Calculated properties

NbSeSCl2 (P-1); HSE06 hybrid DFT; computed energy gap: 2.3 eV
Gd2TiO5 (P21/c); r2SCAN meta-GGA; electron density-of-states effective mass: 2.6 m_0; conduction-band effective DOS at 300 K: 1.1e+20 cm⁻³; E(next same-spin CB) − E(lowest CB): 0.01 eV; hole mass: 6.4 m_0; m*_DOS,h: 8.8 m_0; effective density of states for holes at T = 300 K: 6.5e+20 cm⁻³
LaMgNiGe2 (P4/nmm); r2SCAN meta-GGA; atomic volume: 20 Å^3/atom
Tl2CdMnCl6 (R-3); r²SCAN+U+rVV10 shifted to the HSE06 gap; zero-frequency electronic refractive index: 1.97; electronic contribution to the dielectric constant: 3.87; refractive index at a wavelength of 589 nm: 2.02; zero-frequency electronic birefringence Δn(0): 0.024; double refraction for 589 nm light: 0.026; Abbe's number: 27
CsBa2Ti2F11 (I-4m2); r²SCAN+U; splitting between the top valence band and the next same-spin band: 0.00 eV
Ba2Au4InAl3 (P-4m2); r2SCAN meta-GGA; Fermi-level density of states g(EF) in the presence of SOC: 0.54 per eV per atom
MnAuZn3 (Cmcm); r2SCAN meta-GGA; magnetic moment per atom: 0.0 μ_B/atom
ScNi3C (Pm-3m); r2SCAN meta-GGA; ε2 at 3 eV excluding the intraband (Drude) term: 14; ε2 at 5 eV excluding the intraband (Drude) term: 6.9
InF (Aem2); r²SCAN+rVV10 shifted to the HSE06 gap; zero-frequency electronic refractive index: 2.75; electronic contribution to the dielectric constant: 7.54; refractive index at a wavelength of 589 nm: 3.44; zero-frequency electronic birefringence Δn(0): 0.432; double refraction for 589 nm light: 1.000; direct absorption edge (α = 1 μm⁻¹): 2.35 eV
C18H24O2 (P-1); r²SCAN+rVV10 shifted to the HSE06 gap; direct absorption edge (α = 1 μm⁻¹): 3.67 eV; computed absorption onset relative to the band gap: 0.04 eV; direct absorption edge (α = 10 μm⁻¹): 3.73 eV; α_dir(589 nm): 0.00 per μm; ideal solar cell efficiency η (thickness L = 0.5 μm, direct absorption): 0.6 %
Nb2Ru3Si2 (R3m); r2SCAN meta-GGA; mean Bader basin volume V_Bader of Nb: 13.0 Å3; mean Bader basin volume V_Bader of Ru: 17.3 Å3; mean Bader basin volume V_Bader of Si: 14.7 Å3
Ba2Ni3Ge2 (Pmma); r2SCAN meta-GGA; width of the hyperbolic region: 0.00 eV; average interband ε₂ between 800 and 2500 nm: 28